| Formula | Space group | System | Theory | Remark | Result |
|---|---|---|---|---|---|
| Ti2AuCu | P4mm | - | WC | - | density of states within about 0.4 eV of the Fermi level 0.586 states/eV per atom |
| ordered Sn$_{0.5}$Ge$_{0.5}$ | #216 | B substitutional on Sn (B$_\text{Sn}$), 1 in 16 | optB88-vdW | doubtful | density of states within about 0.4 eV of the Fermi level 0.119 states/eV per atom |
| CuPt-type GaAs$_{0.5}$Sb$_{0.5}$ | - | Ge substitutional on As (Ge$_\text{As}$), 1 in 7 | PBEsol | - | density of states within about 0.4 eV of the Fermi level 0.130 states/eV per atom |
| Ti$_{3}$WSi$_{8}$ | #5 | neutral O in an interstitial position (O$_\text{i}$), 36-atom cell | r²SCAN | - | density of states within about 0.4 eV of the Fermi level 0.346 states/eV per atom |
| MoHfS$_{4}$ | #187 | - | r²SCAN | - | density of states within about 0.4 eV of the Fermi level 0.115 states/eV per atom |
| WVC | P3m1 | - | PBEsol | - | density of states within about 0.4 eV of the Fermi level 0.456 states/eV per atom |
| TaMoS$_{4}$ | #12 | - | PBE | doubtful | density of states within about 0.4 eV of the Fermi level 0.423 states/eV per atom |
| hexagonal MnNiGe | #194 | - | PBE | - | density of states within about 0.4 eV of the Fermi level 0.674 states/eV per atom; spin polarisation near the Fermi level -16.40 %; largest spin moment on one atom 2.753 μB |